First-principles data

[PET-OMat-S+D3(BJ) (machine-learned potential)] In2B3N5 (I-4m2, No. 119) (remark: doubtful: the cell is unstable against strain in DFT): elastic stiffness c11 = 453.6 GPa, elastic stiffness c12 = 63.02 GPa, elastic stiffness c13 = 152.6 GPa, elastic stiffness c33 = 457.3 GPa, elastic stiffness c44 = -12.50 GPa